Computed values

Li₆OCl₄ [No. 167] was studied in r²SCAN, where its ΔE(VB1–VB2) equals 0.45 eV.

Tb(SO₄)(OH) [No. 14] was studied in r²SCAN, where its ΔE(VB1–VB2) equals 0.00 eV.

Within r²SCAN, Rb₂LiVO₄ [No. 36] is found to have a ΔE(VB1–VB2) of 0.00 eV.

Ba₆Y₂W₃O₁₈ [No. 166] was studied in r²SCAN, where its ΔE(VB1–VB2) equals 0.00 eV.

Within r²SCAN, K2HfTeO6 [Fm-3m] is found to have a ΔE(VB1–VB2) of 0.00 eV.

CsHBrF [Pm] was studied in r2SCAN+rVV10, where its ΔE(VB1–VB2) equals 0.23 eV.

Cs₂KLaF₆ [No. 14] was studied in r²SCAN, where its ΔE(VB1–VB2) equals 0.00 eV.

C₁₅H₂₂O [No. 4] was studied in r2SCAN+rVV10, where its ΔE(VB1–VB2) equals 0.00 eV.

CaGeF₆ [No. 148] was studied in r²SCAN, where its ΔE(VB1–VB2) equals 0.00 eV.

Within r²SCAN, Cs₂HgSiF₆ [No. 225] is found to have a ΔE(VB1–VB2) of 2.29 eV.

C₂₀H₁₈N₄O₁₂S₂ [No. 2] was studied in r2SCAN+rVV10, where its ΔE(VB1–VB2) equals 0.14 eV.

Sr₄P₂O [No. 11] was studied in r2SCAN+rVV10, where its ΔE(VB1–VB2) equals 0.38 eV.